Simulation summary

crystal, case, theory, remark, "Cu 2p3/2 BE (vs. E_F, one-point calibration to experiment) [eV]", Cu 2p3/2 BE shift from the substrate signal [eV]
bare Cu(111), "surface Cu atom (bonded to 9 Cu, and to P of the adsorbate; 0.1 Å above the adsorbate-free surface's top heavy atom) beside intact adsorbed PCl3, coverage 1.14 per nm²", RPBE ΔSCF on r²SCAN+rVV10 geometries, "its lab check passed, but had no case like this; at best metastable, as a reacted form is lower", 933.30, 0.49